{"formula": "free-standing (111) slab of polar orthorhombic (Pca21) Hf0.5Zr0.5O2 with 5 cation layers", "case": "polar c axis, layer-by-layer Hf/Zr ordering, 1 adsorbed NH3 per face per 45 Å² surface unit cell", "xc": "one-shot HSE06 on r²SCAN+rVV10 orbitals and geometries", "remark": "not checked against measurements; includes the effect of the field from its faces' net charge", "slab energy in excess of the bulk crystal and free NH3 at 0 K, divided by the total area of both surfaces [J m⁻²]": 0.874, "energy with respect to the bulk monoclinic (P21/c) phase and isolated NH3 at 0 K [meV per cation]": 313.7, "adsorption energy per NH3 relative to the bare film (negative if favorable) [eV]": -1.193}
{"formula": "bare amorphous Al2O3", "case": "surface Al atom (bonded to 3 O, and to O of the adsorbate; 0.2 Å below the adsorbate-free surface's top heavy atom) beside adsorbed atomic O, coverage 0.90 per nm²", "xc": "r²SCAN ΔSCF on r²SCAN+rVV10 geometries", "remark": "one small patch, and a learned potential made the glass; its calibration, in a metal, may not carry over", "BE(Al 2p3/2) relative to E_vac of the surface prior to adsorption (single-line experimental calibration) [eV]": 79.86}
{"formula": "step in which adsorbed CH3C(C)CHC(CH2)CH2 and adsorbed O react to give adsorbed CH3C(C)CC(CH2)CH2 and adsorbed OH on Ru(10-15)", "xc": "harmonic transition-state theory on optB88-vdW//rev-vdW-DF2", "remark": "the same calculation in rev-vdW-DF2 missed its lab check on barriers", "log₁₀(k1/s⁻¹), forward step, per site with θ = 1 for each adsorbed reactant, T = 200 °C": -2.5, "log₁₀(k1/s⁻¹), forward step, per site with θ = 1 for each adsorbed reactant, T = 300 °C": 0.3, "log₁₀(k1/s⁻¹), forward step, per site with θ = 1 for each adsorbed reactant, T = 400 °C": 2.3, "lg(k_rev/s⁻¹) at 300 °C, site-normalised, unit coverages": 4.0}
{"formula": "4H-SiC", "sg": "P63mc", "case": "Mn on Si's site, 4H polytype, charge -1, spin 2, on the quasi-cubic site of Si, about Cs symmetry, nucleus: Mn with 4 C at 2.01 to 2.04 Å, part of the defect and with the most spin", "xc": "HSE06 hybrid DFT", "remark": "transition-metal guests' couplings missed their lab check; the orbital term is left out, and may be large", "⁵⁵Mn Fermi contact parameter [MHz]": -74.0, "⁵⁵Mn dipolar HFC constant (A∥ − A_iso)/2 [MHz]": -20.4}
{"formula": "*Ta(NH2)Br5 → *Ta(HBr)(NH)Br4 on ε-TaN(10-11) (N-terminated)", "xc": "harmonic transition-state theory on optB88-vdW//rev-vdW-DF2", "remark": "the same calculation in rev-vdW-DF2 missed its lab check on barriers; the barrier may be far too high, as the path may not begin at the reactant's lowest pose", "log10 k_fwd (s⁻¹) at 200 °C": -7.6, "log10 k_fwd (s⁻¹) at 300 °C": -4.0, "log10 k_fwd (s⁻¹) at 400 °C": -1.5, "log10 kb(300 °C) in s⁻¹, backward reaction": 7.0}
{"formula": "transition state of the gas-phase silylation Co(tmeda)Cl2 + SiH4 → Co(tmeda)(SiH3)Cl + HCl", "case": "quartet path; tmeda: tetramethylethylenediamine", "xc": "ωB97X-D3(BJ)", "interatomic distance R(H-Cl) of the incipient bond [Å]": 1.56, "Mayer bond order of the forming H-Cl bond": 0.42}
{"formula": "hydroxylated (-111) surface of monoclinic HfO2 with 2.3 terminal OH/nm² and 2.3 bridging OH/nm²", "case": "band of the bend of OH bonded to two Hf (the 4th highest in wavenumber of 4 such; one mode per cell) at the reacting site before the step (O)2HfCl2* + H2O → (O)2HfCl(OH)* + HCl (earlier: HfCl4 binds at O-H and loses Cl as HCl, then the grafted group loses Cl as HCl to another O-H), supercell cross-section 1.3 nm²", "xc": "DFT (PBEsol)", "remark": "such values missed their lab check in r2SCAN+rVV10", "harmonic normal-mode frequency [cm^-1]": 851}
{"formula": "H-covered GaN(0001)", "case": "reaction In(CH3)3(g) + H* → In(CH3)2* + CH4(g) (exchange with a surface group; the molecule's C atom bonds to the surface group's H atom, and the rest of the molecule stays on the surface) at a surface Ga atom, H on three top atoms in four, 1.05 nm² cell", "xc": "r²SCAN+rVV10", "remark": "not checked against measurements; other bonds change too; the product isn't quite the equation's", "backward barrier from the adsorbed products [eV]": 0.96}